r²SCAN+rVV10 gives substitutional Li on the Ga site (Li<sub>Ga</sub>) in cubic V<sub>6</sub>IrGa (Pm-3, cubic) (1 in 4) a density of states within about 0.4 eV of the Fermi energy of 0.865 states/eV per atom. r2SCAN meta-GGA predicts that a Cu substitutional (Cu<sub>Au</sub>) (site 2 of 2) in monoclinic Au (C2/m, monoclinic) (1 in 27) (remark: doubtful) has a density of states within about 0.4 eV of the Fermi energy of 0.238 states/eV per atom. HSE06 hybrid DFT predicts that a neutral Cu-on-Ca antisite (Cu<sub>Ca</sub>) in rhombohedral Ca<sub>2</sub>Pt<sub>3</sub>Cu (R-3m, rhombohedral) (24-atom cell) has a density of states within about 0.4 eV of the Fermi energy of 0.345 states/eV per atom. GAM predicts that monoclinic LiAg<sub>2</sub>ScBi<sub>2</sub> (C2/m, monoclinic) (remark: doubtful: the average over energy may be far from the value at the Fermi level itself, and can even change the other way) has a density of states within about 0.4 eV of the Fermi energy of 0.361 states/eV per atom. BEEF-vdW gives a neutral Nb-on-Ru antisite (Nb<sub>Ru</sub>) (site 1 of 3) in triclinic Nb<sub>2</sub>Ru<sub>3</sub>Ni<sub>3</sub>Al<sub>4</sub> (P1, triclinic) (36-atom cell) a density of states within about 0.4 eV of the Fermi energy of 0.536 states/eV per atom. DFT (PBEsol) predicts that Au substituting for Ru (next to 6 Ru and 8 Ti) in ScTi2Ru3 (P4/mmm) (1 in 12) (remark: doubtful) has a density of states within about 0.4 eV of the Fermi energy of 0.355 states/eV per atom. DFT (PBEsol) gives a neutral Zn vacancy in YZnGa2 (P4/mmm) (32-atom cell) a density of states within about 0.4 eV of the Fermi energy of 0.389 states/eV per atom. WC gives rhombohedral Zr<sub>2</sub>VCo<sub>3</sub> (R-3m, rhombohedral) a density of states within about 0.4 eV of the Fermi energy of 1.050 states/eV per atom. DFT (PBEsol) predicts that a neutral Hf-site vacancy (V<sub>Hf</sub>) in tetragonal HfZr<sub>3</sub>NbN<sub>5</sub> (I4mm, tetragonal) (50-atom cell) (remark: doubtful: the cells may differ in a second way, such as a distortion that only some of them made, so their differences needn't come from the stated change) has a density of states within about 0.4 eV of the Fermi energy of 0.337 states/eV per atom. DFT (PBEsol) gives substitutional Sn on the Ge site (Sn<sub>Ge</sub>) in orthorhombic Ti<sub>4</sub>GeN<sub>2</sub> (Cmcm, orthorhombic) (1 in 6) a density of states within about 0.4 eV of the Fermi energy of 0.495 states/eV per atom. DFT (PBEsol) predicts that substitutional N on the O site (N<sub>O</sub>) (site 2 of 6) in orthorhombic MoW<sub>2</sub>O<sub>8</sub> (Amm2, orthorhombic) (12.5% N) has a density of states within about 0.4 eV of the Fermi energy of 0.131 states/eV per atom. r²SCAN-L predicts that substitutional S on the Br site (S<sub>Br</sub>) in tetragonal Cs<sub>2</sub>OsCl<sub>5</sub>Br (I4mm, tetragonal) (1 in 4) (remark: doubtful: the cells may differ in a second way, such as a distortion that only some of them made, so their differences needn't come from the stated change) has a density of states within about 0.4 eV of the Fermi energy of 0.337 states/eV per atom and a spin polarisation near the Fermi level of -86.28 %. AM05 gives substitutional Fe on the vanadium site (Fe<sub>V</sub>) in rhombohedral Ti<sub>2</sub>V<sub>2</sub>C<sub>3</sub>N (R-3m, rhombohedral) (1 in 8) a density of states within about 0.4 eV of the Fermi energy of 0.418 states/eV per atom. HSE06 hybrid DFT predicts that TaRuPt2 (P4/mmm) has a density of states within about 0.4 eV of the Fermi energy of 0.441 states/eV per atom. r²SCAN+SOC predicts that tetragonal BaPd<sub>2</sub>SnSb (P4/nmm, tetragonal) has a density of states within about 0.4 eV of the Fermi energy of 0.508 states/eV per atom. SOGGA11 predicts that a neutral Ni-site vacancy (V<sub>Ni</sub>) (next to 2 Fe, 8 Ni and 2 Pt) in tetragonal MnFePt<sub>2</sub>Ni<sub>12</sub> (P4/mmm, tetragonal) (32-atom cell) has a density of states within about 0.4 eV of the Fermi energy of 1.454 states/eV per atom, a total magnetic moment per cell of 25.82 μB and a largest atomic spin magnetic moment of 3.024 μB. r2SCAN meta-GGA predicts that substitutional I on the Te site (I<sub>Te</sub>) (site 1 of 2) in tetragonal Sc<sub>4</sub>AsTe<sub>3</sub> (I4/mmm, tetragonal) (1 in 12) has a density of states within about 0.4 eV of the Fermi energy of 0.632 states/eV per atom. r2SCAN meta-GGA predicts that P substituting for N (next to 3 Nb and 3 Zr) in Zr2TaNb3N6 (Pm) (1 in 12) has a density of states within about 0.4 eV of the Fermi energy of 0.330 states/eV per atom. r2SCAN meta-GGA gives a neutral interstitial Ar atom (Ar<sub>i</sub>) in trigonal MnNiSe<sub>2</sub> (P-3m1, trigonal) (36-atom cell) (remark: doubtful) a density of states within about 0.4 eV of the Fermi energy of 0.248 states/eV per atom, a spin polarisation near the Fermi level of 14.78 % and a largest atomic spin magnetic moment of 4.353 μB. revTPSS predicts that orthorhombic Sc<sub>4</sub>CS<sub>3</sub> (Cmmm, orthorhombic) has a density of states within about 0.4 eV of the Fermi energy of 0.320 states/eV per atom. DFT-LDA predicts that Fe substituting for Co in HfCo6Si6 (P6/mmm) (16.7% Fe) has a density of states within about 0.4 eV of the Fermi energy of 0.741 states/eV per atom, a spin polarisation near the Fermi level of -4.05 %, a total magnetic moment per cell of 0.261 μB and a largest atomic spin magnetic moment of 0.192 μB. r²SCAN+rVV10 gives substitutional Rh on the Ir site (Rh<sub>Ir</sub>) in rhombohedral Sr<sub>2</sub>IrNi (R3m, rhombohedral) (1 in 7) a density of states within about 0.4 eV of the Fermi energy of 1.141 states/eV per atom. r²SCAN+rVV10 predicts that Pd2Te3 (P-3m1) has a density of states within about 0.4 eV of the Fermi energy of 0.495 states/eV per atom. r²SCAN+D3(BJ)-ATM gives a neutral As vacancy in La2AsTe (R-3m) (28-atom cell) a density of states within about 0.4 eV of the Fermi energy of 0.477 states/eV per atom.